Simulation summary

Q: What does r²SCAN give for a neutral C antisite on the N site (site 1 of 2) in trigonal Al2 C3 N3 Zr8 (P-3m1, no. 164) (cell size N_atoms = 48)?
A: The density of states N(E) averaged over approximately EF ± 0.4 eV is 0.259 states/eV per atom.

Q: What does LDA give for the (100) facet of tetragonal Bi2 Ga1 (I4/mmm, no. 139) (9.3 Å thick layer) (remark: doubtful: it includes the strain energy of another functional's geometry)?
A: The γ_surf is 0.46 J/m^2.

Q: What does LDA give for tetragonal Al1 Lu2 N1 Y1 (P4/mmm, no. 123)?
A: The mean atomic volume is 19.3 Å³ per atom.

Q: What does r²SCAN give for tetragonal ordered TiTa0.5Nb0.5C2 (P4mm, no. 99)?
A: The a-axis lattice constant is 3.120 angstrom and the c lattice constant is 8.806 angstrom.